At the r2SCAN-D4//ωB97X-D3(BJ) level, the gas-phase silylation reaction RuF5 + SiHCl3 → Ru(SiCl3)F4 + HF (remark: not checked against measurements; a species has a lower, rearranged form) shows a ΔH$_{rxn}$ at 298 K of -117.1 kJ/mol.